Task: estimate the PBEsol result for Sc6TeS12 in R-3.
Answer: mean density of states in a window of roughly ±0.4 eV centred on E_F 0.192 states/eV per atom

Task: estimate the PBEsol result for NbGa in Cmcm.
Answer: aggregate shear-wave velocity V_S 3.117 km/s and Debye temperature derived from elastic moduli 409.7 K